Task: estimate the LDA result for a sheet of Mo2SSe2Te [Cm] (4 layers).
Answer: calculated direct gap E_g,dir 0.813 eV

Q: What does HSEsol give for bialkali antimonide CsK2Sb?
A: The calculated direct gap E_g,dir is 1.434 eV.
As measured, it has a band gap of 1.0 eV (cubic, p-type photocathode).